Simulation summary

r2SCAN with semicore states gives an O atom (bonded to 2 In and 1 Ga at 1.85 to 2.18 Å) in amorphous oxide with a metal composition of In:Ga:Zn = 2:1:1 (defect-free, melt-quenched sample 5) (remark: such values missed their lab check; a learned potential made the glass) a quadrupole coupling C_Q of ¹⁷O of 3.64 MHz.
DD-RSH-CAM predicts that the Cu_Y defect in YAl3N4 (space group Cm) (alloy with an ordered atomic arrangement) (remark: a further charge may be stable; this method missed its lab check) has a highest stable charge of 4 e and a lowest stable charge of -1 e.
LAK + Boltzmann transport with a constant mean free path gives parkerite-type Rh3Bi2S2 (r2SCAN-relaxed structure, c < b < a) (remark: the same calculation in r2SCAN missed its lab check; a component's sign depends on the scattering that is assumed; so anisotropic that a polycrystal's value can lie far from the mean) an ordinary weak-field Hall coefficient at 295 K (negative if electron-like) (averaged over directions) of -3.22 ×10⁻¹⁰ m³/C.
r2SCAN-D4//ωB97X-D3(BJ) gives the gas-phase dissociative ionization e⁻ + Co(CO)(NO)(NCMe) → Co(CO)(NCMe) + NO⁺ + 2 e⁻ (NCMe: acetonitrile) (remark: not checked against measurements; the double hybrid and the other functionals disagree) a thermochemical threshold energy at 0 K of 11.77 eV.
r²SCAN predicts that wurtzite Al0.67Sc0.33N in which Zn replaces 6.25% of the cations and 2.08% of the N sites are left vacant for charge compensation (stress-free, Al29Sc16Zn3N47 SQS supercell, one configuration) (remark: the same calculation in r2SCAN+rVV10 missed its lab check) has an optical permittivity perpendicular to c of 5.11 and an optical permittivity along c of 5.38.
GGA-PBEsol gives Ba-doped polar orthorhombic ZrO2 (Pca2₁) with Ba on 6.25% of cation sites and charge-compensating vacancies on 3.12% of O sites (stress-free, Zr30Ba2O62 SQS supercell, one configuration) (remark: not checked against measurements) a lattice constant a of 5.299 Å, a lattice constant b of 5.049 Å and a lattice constant c of 5.132 Å.
r²SCAN predicts that fluorine substituting for oxygen in amorphous indium gallium zinc oxide (In:Ga:Zn = 1:3:2) (EF = E_CBM, μ referenced to ½F2 and ½O2) (remark: a learned potential made the glass; not checked against measurements) has a standard deviation over sites of the formation energy (charge +1) of 0.46 eV.
scalar-relativistic r2SCAN predicts that an isolated system of one neutral argon atom and one neutral calcium atom (lowest-energy electronic state found) has an energy of the next electron configuration found above the lowest (0.8 Å apart) of 0.72 eV, an energy of the next electron configuration found above the lowest (0.9 Å apart) of 0.45 eV, an energy of the next electron configuration found above the lowest (1 Å apart) of 0.10 eV and an energy of the next electron configuration found above the lowest (1.1 Å apart) of 0.02 eV.